At the r2SCAN level, CuAu-I ordered InGaAs2 [P-4m2] shows an atomic volume of 25.5 Å^3/atom.

According to EAM (force field), Ag3Pd [I4/mmm, no. 139] (uniaxial [001] strain of +1.5%) has an atomic volume of 16.4 Å^3/atom.

According to PBE+D3(BJ), SSeSn [P63mc, no. 186] ((0001)-plane biaxial strain: -0.75%) has an atomic volume of 24.0 Å^3/atom.

According to PBEsol, InN4Sc2Y [P4mm, no. 99] ((001)-plane biaxial strain: -1.5%) has an atomic volume of 12.2 Å^3/atom.